A free-standing 0.61 nm diameter [100] nanowire of TaN in Fm-3m (12 atoms per repeat, as Ta6N6) was studied in r²SCAN (remark: partly reconstructed from the ideal cut), where its mean change in bond length on relaxing from the ideal cut equals 1.8 % and its largest distance between nuclei across the wire equals 4.9 Å.
Within r²SCAN, a free-standing 2.04 nm diameter [100] nanowire of WSi2 in I4/mmm (78 atoms per repeat, as W26Si52) (remark: magnetic here, unlike the bulk, perhaps spuriously) is found to have a mean change in bond length on relaxing from the ideal cut of -0.5 % and a largest distance between nuclei across the wire of 19.7 Å.